{"compound": "zircon-type ZrSiO4", "system": "B_O center", "method": "HSE06", "nearest-neighbour distance dNN of B (neighbour: Si), charge -3 [angstrom]": 1.78, "B dopant offset from the lattice site at q = -3 [angstrom]": 0.16}